DFT results

formula  symmetry  theory  result
AuCsS₃  C2/c, monoclinic  DFT-HSE06  calculated energy band gap 2.90 eV
Pt₂NiSc  I4/mmm, tetragonal  DFT-r2SCAN  volume 15.0 Å³/atom
Sr3AsP  P21/c  r2SCAN+rVV10 shifted to the HSE06 gap  calculated absorption onset relative to the band gap 0.32 eV; lowest photon energy with direct absorption coefficient α_dir ≥ 10 μm⁻¹ 2.18 eV; direct contribution to the absorption coefficient at 589 nm 7.3 per μm; limiting efficiency of a 0.5-micrometre-thick solar cell based on the direct absorption spectrum 26.3 %
Sr2HfS4  Pbam  r2SCAN+rVV10 shifted to the HSE06 gap  RI (long-wavelength limit) 2.36; electronic contribution to the dielectric constant 5.55; refractive index at 589 nm 2.50; long-wavelength refractive-index anisotropy 0.089; optical anisotropy Δn (589 nm) 0.142; lowest photon energy with direct absorption coefficient α_dir ≥ 1 μm⁻¹ 2.86 eV
BiCoLa₃  Pnma, orthorhombic  r2SCAN+rVV10  enthalpy of formation -0.58 eV/atom
rhodium(III) oxide hydroxide  Pmn2₁, orthorhombic  r2SCAN shifted to the HSE06 gap  a-axis refractive index at 589 nm 2.75; refractive index along the b axis at 589 nm 2.82; refractive index at 589 nm for light polarized along c 2.94
PuBaRbO₄  I4mm, tetragonal  DFT-r2SCAN  d_NN(Pu–O) 2.00 angstrom; d_NN(Ba–O) 2.71 angstrom; d_NN(Rb–O) 2.72 angstrom
GdYO2(OH)2  Pm  DFT-r2SCAN  electron effective mass m* 0.64 mₑ
Al₃Nb₁₂Sb  Pmmm, orthorhombic  DFT-r2SCAN  Nb 4d contribution to N(E_F) in states per eV per Nb atom 1.43; Al 3p contribution to N(E_F) in states per eV per Al atom 0.43; Sb 5s contribution to N(E_F) in states per eV per Sb atom 0.031; Sb 5p contribution to N(E_F) in states per eV per Sb atom 0.20
Ir₃WV₂  P4/mmm, tetragonal  DFT-r2SCAN  V 3d contribution to N(E_F) in states per eV per V atom 1.43; W 5d contribution to N(E_F) in states per eV per W atom 0.59; Ir 5d contribution to N(E_F) in states per eV per Ir atom 0.41
La2Mg4RhAu  Amm2  DFT-r2SCAN  incompressibility 54 GPa
chromium germanium carbide  R3̄m, rhombohedral  DFT-r2SCAN  volume-normalised absorption cross-section of a small spherical particle in water over 400–700 nm 13 μm²/μm³; volume-normalised absorption cross-section of a small spherical particle in water over 700–1350 nm 3.7 μm²/μm³